According to r2SCAN, SiO2 (P2_1/c, No. 14) has a m_h* (harmonic average over directions) of 3.053 m_0.